DFT results

## Ru(chd)(CO)2 adsorbed on Ru(10-11), chd: 1,3-cyclohexadiene
rev-vdW-DF2 results
remark: some starts fell apart, so it may be short-lived
shortest ruthenium-ruthenium bond from adsorbate to surface: 2.65 Å
smallest bond length between C of the adsorbate and Ru of the surface: 2.03 Å
smallest bond length between O of the adsorbate and Ru of the surface: 2.19 Å
largest Ru-C bond length inside the adsorbate: 2.29 Å
length of the longest C-C bond within the adsorbed species: 1.54 Å
largest C-O bond length inside the adsorbate: 1.31 Å